{"formula": "FeMgPdPt", "sg": "F-43m, cubic", "xc": "r2SCAN", "net magnetization [Bohr magnetons per atom]": 0.93}
{"formula": "Lu2Ru3Si5", "sg": "P4/mnc", "xc": "r2SCAN", "minimum Ru–Si interatomic distance [Å]": 2.38, "minimum Lu–Si interatomic distance [Å]": 2.78}
{"formula": "strontium zirconate", "sg": "C2/m, monoclinic", "xc": "r2SCAN+SOC", "valence-band spin-splitting energy [meV]": 0.00, "valence-band spin-splitting constant [eV Å]": 0.00, "conduction-electron spin splitting [meV]": 0.00, "spin-splitting strength α in the conduction band [eV Å]": 0.00}
{"formula": "C22H30MnN12O8", "sg": "P-1, triclinic", "xc": "r2SCAN+rVV10", "E_VBM − E_VBM(opposite spin) [eV]": 1.72, "conduction band edge splitting ΔEc between spin channels [eV]": 0.01}
{"formula": "K4NaO12U3", "sg": "Im-3m, cubic", "xc": "HSE06", "largest magnitude of the magnetisation integrated over one O-centred atomic sphere [μB]": 0.10}
{"formula": "Ca2Pd4Ge3Sb", "sg": "P-4m2", "xc": "r2SCAN", "DOS(EF) (with SOC) [per eV per atom]": 0.44}
{"formula": "PdPtTi6", "sg": "Pm-3, cubic", "xc": "r2SCAN", "number of electrons in occupied 3d states per Ti atom": 2.9, "centre of gravity of the occupied Ti 3d states with respect to the Fermi energy [eV]": -1.38, "number of electrons in occupied 4d states per Pd atom": 9.1, "centre of gravity of the occupied Pd 4d states with respect to the Fermi energy [eV]": -3.94, "number of electrons in occupied 5d states per Pt atom": 8.8, "centre of gravity of the occupied Pt 5d states with respect to the Fermi energy [eV]": -4.16}
{"formula": "InGa2Sn3", "sg": "Pn-3m", "xc": "r2SCAN", "Fermi-level density of states [per eV per atom]": 0.49}
{"formula": "Cs6HCl2F3", "sg": "C2/m", "xc": "r2SCAN+rVV10", "theoretical bandgap [eV]": 3.63}
{"formula": "MnNPTh", "sg": "P4/nmm, tetragonal", "xc": "r2SCAN shifted to the HSE06 gap", "refractive index perpendicular to the c axis at 589 nm": 4.01, "n (E ∥ c, λ = 589 nm)": 3.44}
{"formula": "AlZr3", "sg": "I4/mmm, tetragonal", "xc": "r2SCAN", "average QTAIM atomic volume of Zr [Å^3]": 20.2, "average QTAIM atomic volume of Al [Å^3]": 24.2}
{"formula": "Sr2Ag2Au", "sg": "C2/m", "xc": "r2SCAN", "elastic stiffness C11 [GPa]": 56.9, "elastic stiffness C12 [GPa]": 28.8, "elastic stiffness C13 [GPa]": 26.2, "elastic stiffness C22 [GPa]": 63.2, "elastic stiffness C23 [GPa]": 34.8, "elastic stiffness C33 [GPa]": 53.4}
{"formula": "Ba4CeZr3O12", "sg": "Im-3m", "xc": "r2SCAN", "convex hull distance ΔE_hull [meV per atom]": 23, "crystal binding energy relative to isolated atoms [eV/atom]": 6.69, "crystal density [g/cm^3]": 6.18}
{"formula": "LiZr2(PO4)3", "sg": "R-3c", "xc": "r2SCAN", "minimum P–O interatomic distance [Å]": 1.53, "minimum Zr–O interatomic distance [Å]": 2.04, "minimum Li–O interatomic distance [Å]": 2.38}
{"formula": "GeNbRh", "sg": "P-6m2, hexagonal", "xc": "r2SCAN", "mean interband ε″ (800–2500 nm)": 31}
{"formula": "Ag2F5Zn", "sg": "Cc, monoclinic", "xc": "r2SCAN", "me* [m_0]": 9.50}
{"formula": "Au4CuMg2Sn", "sg": "R-3m, rhombohedral", "xc": "r2SCAN", "average volume per atom [Å3/atom]": 17.6}
{"formula": "AsNaP2Zn4", "sg": "R-3m, rhombohedral", "xc": "r2SCAN shifted to the HSE06 gap", "theoretical excess of the optical onset over the energy gap [eV]": 0.52, "direct-transition absorption onset at α = 10 × 10⁴ cm⁻¹ [eV]": 2.30, "absorption coefficient at 589 nm from direct transitions [per μm]": 1.8, "ideal PCE at 0.5 μm absorber thickness (direct transitions only) [%]": 16.8}
{"formula": "LiScMo2O8", "sg": "P-3m1", "xc": "r2SCAN", "convex hull distance ΔE_hull [meV per atom]": 50, "crystal binding energy relative to isolated atoms [eV/atom]": 5.82, "crystal density [g/cm^3]": 3.66, "experiment": "LiScMo2O8 (phase not stated): density 3.5 g/cm³ (single crystal)"}
{"formula": "Sc6CoGa2", "sg": "P-62m", "xc": "r2SCAN", "average Sc Bader charge [e]": 1.26, "average Co Bader charge [e]": -3.08, "average Ga Bader charge [e]": -2.25}
{"formula": "Cu5ScY4", "sg": "P4/mmm, tetragonal", "xc": "r2SCAN", "Fermi-level density of states [per eV per atom]": 0.55}
{"formula": "Al2La6Sn", "sg": "Immm, orthorhombic", "xc": "r2SCAN", "number of electrons in occupied 5s states per Sn atom": 1.4, "centre of gravity of the occupied Sn 5s states with respect to the Fermi energy [eV]": -7.08, "number of electrons in occupied 5p states per Sn atom": 3.0, "centre of gravity of the occupied Sn 5p states with respect to the Fermi energy [eV]": -1.78}
{"formula": "As4PdRh3Sr2", "sg": "P-4m2, tetragonal", "xc": "r2SCAN", "shear modulus of elasticity [GPa]": 35.8, "modulus of elasticity [GPa]": 97.1, "ν": 0.36, "crystal density [g/cm^3]": 7.74, "modulus of hydrostatic compression [GPa]": 112, "universal anisotropy factor AU": 0.83}
{"formula": "MgZn2Sb2", "sg": "P-3m1", "xc": "r2SCAN", "Fermi-level density of states [per eV per atom]": 0.11}